crystal  space group  system  functional  remark  theoretical band gap [eV]  measured
TaNb₂Ge₂  P4/mbm  (100) surface, 3.4 Å film  HSE06  -  0.00  -
TiPd  -  (010)-oriented slab, about 11 Å thick (on the ordered crystal's own axes)  r2SCAN  -  0.00  -
BaSrSnS₄  P2₁/m  -  r2SCAN  -  2.75  -
ScPt2Zn  I-4m2  (100) surface, 7.6 Å film  WC  -  0.00  -
OsO2Cl2  I4/mmm  sheet, 1 layer  rVV10  -  0.00  -
Al  -  (001) surface, 8.0 Å film  PBEsol  -  0.00  bulk Al (Fm-3m): band gap = 0 eV (a metal, no gap)
Mg₄Au₅Al  P4/mmm  -  HISS  -  0.00  -
Ca₄AuAgN₂  Amm2  -  MS-PBEl  doubtful: the gap is so narrow that the bands may be crossed or inverted  0.04  -
Zr₃Rh₂PdAl₃  P6̄2m  (101̄0) surface, 18.5 Å film  HSE06  -  0.00  -
VW₂GeSi₅  Fmm2  (010) surface, 20.4 Å film  r²SCAN+rVV10  -  0.00  -
FeNi₅  Cmmm  -  HSE06  -  0.00  -
Sc₅PSe₄  I4/m  (100) surface, 17.0 Å film  r2SCAN  -  0.00  -
Ca₃RhGa₃Ge₂  P6̄2m  (101̄0) surface, 17.8 Å film  HSE06  -  0.00  -
FeNi₂  P6̄2m  (101̄0) surface, 11.7 Å film  HSE06  -  0.00  -
ScTiIr  Pnma  (001) surface, 7.7 Å film  HSE06  -  0.00  -
CaMg4Pd2  P42/mnm  (001) surface, 6.6 Å film  HSE06  -  0.00  -
AgPSe  Pnma  -  HSEsol  -  0.00  -
SnHg₃S₄  I4̄2m  -  SCAN  -  0.67  -
MgNi5AsP  C2/c  -  PBEsol  -  0.00  -
Ge3Si4C3  Cm  -  OFR2  -  0.00  -
Zr2Nb2C3  C2/m  -  HSE06  -  0.00  -
CsCl-type LuCd  Pm3̄m  (110) surface, 7.7 Å film  PBEsol  -  0.00  -
CBiO₃  R3̄m  two-dimensional structure, 2 layers  rVV10  -  2.01  -
SrIr₂As₂  I4/mmm  (100) surface, 8.1 Å film  HSE06  -  0.00  -
ScTi2Ru3  P4/mmm  (110) surface, 8.7 Å film  HSE06  -  0.00  -
Al6Te5Se  -  sheet  r2SCAN  -  2.15  -
CoNiCu3  -  (11-20) film, about 7 Å thick, with Ir for the outermost Co  BLYP  -  0.00  -
Sr₂Zn₃  Cmce  -  sX-LDA  -  0.00  -
Nb₄Mo  I4/m  (100) surface, 10.9 Å film  HISS  -  0.00  -
TbHO₂  P2₁/m  (010) surface, 3.6 Å film  HSE06  -  3.78  -
BaAgSb  -  (100) film, about 7 Å thick (on the ordered crystal's own axes), with Cu for the outermost Ag  HSE06  -  0.00  -
YZnSbO  P4/nmm  (100) surface, 4.0 Å film  HSE06  -  1.09  -